{"formula": "a regular C-C bond with added S near the interface of SiO2 on the polar faces of 4H-SiC (model 4)", "case": "1.1 Å into the 4H-SiC from interface 1, the Si face, (0001), of 4H-SiC against SiO2", "xc": "HISS", "remark": "one site in one model; one charge is only metastable; the defect moves or rebonds away from this site; the same calculation in HSE06 missed its lab check", "0/-1 CTL referenced to the 4H-SiC VBM [eV]": 4.64, "0/-2 CTL referenced to the 4H-SiC VBM [eV]": 4.34}